Within r²SCAN, an O atom (bonded to 3 In and 1 Ga; 2.71 Å from the defect) at interstitial H (charge +1; as a hydroxyl; nearest metals Ga at 2.3 Å, Ga at 2.5 Å, In at 2.7 Å, In at 2.8 Å and Ga at 3.3 Å) in non-crystalline In-Ga oxide of metal composition In:Ga = 1:1 (remark: not checked against measurements; a learned potential made the glass; includes a lasting rearrangement of the glass; without the cell's charged background, about 0.2 eV higher per unit of positive charge; with the core hole its sign may differ) is found to have an initial-state O 1s core-level binding energy shift relative to the O average in the defect-free film of 0.82 eV and an initial-state chemical shift of the O 1s XPS binding energy from the same atom's defect-free value of 0.07 eV.
AbbA/BaC-stacked SnSSe over GaSe (Se, Sn and S planes from the bottom up) (registry given bottom first, anions in caps, strained to a shared lattice constant a) was studied in DFT-LDA (remark: not checked against measurements), where its calculated E_gap equals 0.57 eV.
Within HSE06-D3(BJ) on r²SCAN+rVV10 geometries, a bilayer of GaSe-type GaInS2 (S-Ga-In-S from the bottom) on SnSe2 midway between AbC AccA and AbC BaaB stacking (registry given bottom first, anions in caps, strained to a shared lattice constant a) (remark: not checked against measurements) is found to have a change in electrostatic potential from the bottom vacuum to the top vacuum of -349.9 mV.
diffusion of copper atoms along the Σ9 coincidence-site-lattice symmetric tilt boundary (221)[1-10] in fcc iridium was studied in GGA-PBEsol (remark: the same calculation in r2SCAN missed its lab check), where its activation energy Q for diffusion parallel to [1-10], incl. any defect formation equals 2.44 eV, its activation energy Q for diffusion parallel to [11-4], incl. any defect formation equals 3.13 eV, its change in diffusion activation energy from bulk to boundary (direction of lowest activation energy) equals -1.92 eV and its Qgb − Qv + E_seg (minimum over directions, E_seg < 0 for segregation) equals -2.14 eV.
Within LAK with a full core hole on r²SCAN geometries, an O atom (neighbours Ga at 1.87 Å (which has 4 O), Zn at 1.91 Å (3 O), Zn at 2.07 Å (4 O), Zn at 2.10 Å (4 O); 2.84 Å from the defect) at an O vacancy (charge +2; the missing O was bonded to 4 Zn; nearest metals Zn at 1.9 Å, Zn at 2.4 Å, Zn at 2.7 Å, Zn at 2.8 Å and Ga at 3.1 Å) in non-crystalline Ga-Zn oxide of metal composition Ga:Zn = 1:5 (remark: such values missed their lab check; a learned potential made the glass; includes a lasting rearrangement of the glass) is found to have a defect-induced shift of the same atom's O K-edge onset of -0.29 eV and a ΔE_centroid (O K-edge XAS, relative to the same atom without the defect) of 0.25 eV.
An F atom (bonded to C; one of 2 alike) of intact adsorbed CF2 on clean Al(111) (surface coverage 0.91 nm⁻²) was studied in r²SCAN+rVV10 (remark: at best metastable, as a reacted form is lower), where its bond distance R(F–C) equals 1.38 Å and its z coordinate relative to the highest non-hydrogen atom of the slab without adsorbate equals 2.7 Å.
A C atom (bonded to 3 C and O) of intact adsorbed tBuOH on bare NiSi (010) substrate (Pnma axes, b < a, c) (surface coverage 0.89 nm⁻²) was studied in RPBE ΔSCF on r²SCAN+rVV10 geometries (remark: not checked against measurements; the thin slab distorts; the surface is metastable, as it has a lower form), where its core-level C 1s binding-energy shift (relative to C bonded to O and 3 C in gaseous tBuOH, after adding the adsorbate-free surface's work function) equals -0.29 eV.
A recoil event initiated on the aluminum sublattice of alumina (structure: corundum, PKA coordination: 6 O, cell: 190 atoms, temperature: 0 K, recoil angle to [000-1]: ~3°, angle from head-on to a bonded neighbor: 61°, impact parameter: 0.2 Å (Al atom 3.8 Å ahead), recoil energy: 15.7 eV, one trajectory) was studied in RPBE on r²SCAN geometries (remark: not checked against measurements), where its highest potential energy of any trajectory frame, referenced to the ideal crystal equals 11.08 eV.
Within r²SCAN, an O atom (bonded to 2 In and 1 Ga; 3.94 Å from the defect) at an O vacancy holding two H (charge 0; as two H on metals; the missing O was bonded to 3 Ga; nearest metals Ga at 1.9 Å, Ga at 2.3 Å, Ga at 2.4 Å, Ga at 2.9 Å and Ga at 3.0 Å) in non-crystalline In-Ga oxide of metal composition In:Ga = 1:2 (remark: such values missed their lab check; a learned potential made the glass) is found to have an electric quadrupole coupling constant C_Q of the O-17 nucleus of 4.39 MHz and an electric-field-gradient (EFG) asymmetry η of 0.61.
the gas-phase dissociative ionization e⁻ + PH2(NMe2) → PH2 + NMe2⁺ (rearranged) + 2 e⁻ was studied in CCSD(T)//ωB97X-D3(BJ) (remark: not checked against measurements), where its thermochemical reaction threshold ΔE(0 K) equals 8.54 eV.
Within HSE06-D3(BJ)//r²SCAN+rVV10, the ligand transfer F* + HCl → Cl* + HF, which hands Cl to a top Sc atom (originally bonded to 6 F) on ScF3(100) at its sixfold site (1.62 nm² cell) (remark: r2SCAN+rVV10 missed its lab check on barriers; a barrierless path may exist; a higher saddle may lie on the way; a lower path may exist) is found to have an Ea from the adsorbed state of 0.03 eV, a transition-state energy vs. reactants at infinite separation of -0.20 eV and a reverse reaction barrier with the products still adsorbed of 0.88 eV.
an H-decorated N dangling bond with two Si neighbours near the interface of Si3N4 on the polar surfaces of GaN (3.3 Å from the Ga-face GaN (0001) interface (interface 1) into the amorphous Si3N4) was studied in HSE (remark: one site in one model; a lower structure may be missing; a form with H as a separate proton is probably lower; not checked against measurements), where its H passivation (binding) energy vs. interstitial H at 1.8 Å depth in amorphous Si3N4, EF − EV = 0 in GaN, positive if bound equals -1.09 eV.
Within GGA-PBEsol, the band of the twist of CH2 bonded to C and three Mo (mixed with the antisymmetric deformation of CH3 bonded to C; rock of CH3 bonded to C; one mode per cell) at the reacting site before the step Et* → CH2=CH2* + H* (earlier: Et is adsorbed alone) on bare Mo(110) (1.1 nm² cell) (remark: not checked against measurements) is found to have an infrared band strength per cell for out-of-plane polarisation of 0.0 km/mol.
monoclinic P21/c Hf0.5Zr0.5O2 with 3.12% cation-site Ba doping and 1.56% of O sites vacant for charge compensation (epitaxial constraint: polar phase (111), biaxial strain -1%, orientation of lowest energy for this phase, 1 SQS, Zr16Hf15BaO63) was studied in r²SCAN+rVV10 (remark: the monoclinic phase is strongly distorted), where its average bond length of Ba equals 2.562 Å and its average bond length of Zr equals 2.130 Å.
GaN (P63mc) with P on 6.25% of the N sites (2.7×10²¹ cm⁻³) (periodic array of neutral dopants, at the undoped r2SCAN lattice, no spin-orbit coupling) was studied in LAK on r²SCAN geometries (remark: not checked against measurements), where its host-core-aligned shift of the conduction band minimum (CBM) with doping equals 0.089 eV, its unfolded spectral weight of the conduction band minimum equals 88 % and its CBM weight on P equals 1.1 %.
The Si(Zr)-Mg(Zr) associate in monoclinic zirconia in P21/c (charge -1, spin 1/2, about C1 symmetry, nucleus: O with 2 Zr at 2.09 to 2.15 Å, with the most spin) was studied in PBEsol on HSE06 geometries (remark: this charge is never the stable one), where its ¹⁷O Fermi contact term equals -26.0 MHz, its anisotropic ¹⁷O hyperfine coupling constant b (A∥ = a + 2b) equals -99.6 MHz, its e²qQ/h for ¹⁷O equals -10.6 MHz and its Voronoi atomic spin population ρ equals 0.677 electrons.